amorphous InGaZnO4 of low density (4.75 g/cm³), O atom (bonded to 3 In and 1 Zn; 2.79 Å from the defect) at interstitial H (charge -1; as H on metal; nearest metals Ga at 1.7 Å, In at 2.0 Å, In at 2.4 Å, In at 3.2 Å and Ga at 3.4 Å); LAK on r2SCAN geometries (remark: such values missed their lab check; a learned potential made the glass; usually not the lowest form at this charge); ¹⁷O quadrupole coupling C_Q (eQV_zz/h) 1.40 MHz
monoclinic HfO2 (P21/c), interstitial Co, net spin 2 μB at charge +1 and 1 μB at charge 0, in a metastable form at charge +1; r2SCAN + one-dimensional multiphonon theory with HSE06 coupling (remark: near or past the s-wave limit, so it only shows fast capture; such values missed their lab check badly, and real capture can be far faster); σ<sub>n</sub>(T = 300 K) for direct multiphonon capture of an electron at a defect of charge +1 1.4e-13 cm²